First-principles data

Compound; Symmetry; Case; Method; Result; experimental value
Rb₃Pt₄Tl₄; #217; -; r2SCAN+rVV10; "mass per unit volume 10.26 g/cc; ΔE vs. competing phases 6 meV/atom; cohesive energy 3.51 eV atom⁻¹; DOS at the Fermi level 0.38 per eV per atom"; -
HfTaC₂; #59; NSP calculation; DFT (r2SCAN); "mass per unit volume 13.57 g/cc; cohesive energy 8.10 eV atom⁻¹; DOS at the Fermi level 0.486 per eV per atom"; Ta0.5Hf0.5C (alloy, rock salt, Fm-3m): density 13.6 g/cm³ (X-ray diffraction)